r2SCAN predicts that Mg2Sc3CrS8 (space group R-3m) (at 300 K) has a frequency below which heat is carried in 100 nm grains (50%) of 76 cm-1 and a frequency below which heat is carried in 100 nm grains (90%) of 222 cm-1.